With r²SCAN, we obtain for CaHgGe (P6_3mc, no. 186) a magnitude of the Hg quadrupole coupling constant of 202 MHz, a maximum mercury nuclear quadrupole resonance (NQR) frequency of 101 MHz, a principal component of the electric field gradient at the germanium site of 0.58 ×10²¹ V/m², a magnitude of the Ge quadrupole coupling constant of 2.76 MHz and a maximum germanium nuclear quadrupole resonance (NQR) frequency of 0.459 MHz. With r²SCAN, we obtain for NiAuZn (P2_1/m, no. 11) a magnitude of the Au quadrupole coupling constant of 117 MHz and a maximum gold nuclear quadrupole resonance (NQR) frequency of 60.2 MHz. Calculations on Y2PdAu (P21/m) with r²SCAN yield a magnitude of the Au quadrupole coupling constant of 222 MHz and a maximum gold nuclear quadrupole resonance (NQR) frequency of 120 MHz. With r²SCAN+U, we obtain for CoAu2InO6 (C2/c, no. 15) a magnitude of the Au quadrupole coupling constant of 129 MHz and a maximum gold nuclear quadrupole resonance (NQR) frequency of 67.3 MHz.